DFT results

Task: estimate the PBEsol ΔSCF on r2SCAN+rVV10 geometries result for a C atom (bonded to 2 H, C and Si) of intact adsorbed Si(nPr)(OMe)3 on Ru(0001)-p(2×2)-O (θ = 1/4, hcp sites) (adsorbed at an areal density of 0.57/nm²) (remark: not checked against measurements).
Answer: core-level C 1s binding-energy shift (relative to C bonded to 2 H, C and Si in gaseous Si(nPr)(OMe)3, after adding the adsorbate-free surface's work function) -0.14 eV

Task: estimate the r2SCAN ΔSCF on r2SCAN+rVV10 geometries result for a C atom (in C5H9O2; bonded to 3 H and C; one of 2 alike) of reacted acetylacetone (enol) (turned into C5H9O2 (with H from the slab, on Si)) on (2×1)-reconstructed Si0.5Ge0.5(100) with each dimer atom capped by a single H (adsorbed at an areal density of 0.82/nm²) (remark: not checked against measurements; one random arrangement of the alloy; other products may be lower).
Answer: ΔBE(C 1s) relative to the C bonded to 3 H and C in gaseous acacH, average of 2 such atoms -1.81 eV, initial-state part of the C 1s shift (relative to C bonded to 3 H and C in gaseous Hacac, a mean over 2 such atoms) -0.28 eV and final-state (screening) part of the C 1s shift (relative to C bonded to 3 H and C in gaseous Hacac, a mean over 2 such atoms) -1.53 eV